Calculated properties

δ′-NbN, neutral nitrogen self-interstitial (N_i), 36-atom cell, N-rich growth conditions; PBEsol; ΔEf 4.0 eV